monoclinic Br$_{3}$IO$_{3}$W$_{2}$ (space group Cm) / TM (remark: doubtful: it includes the strain energy of another functional's geometry) / ΔH$_{mix}$ relative to W$_{2}$O$_{3}$I$_{4}$ (C2/m) and W$_{2}$O$_{3}$Br$_{4}$ (C2/m) -12.26 meV/atom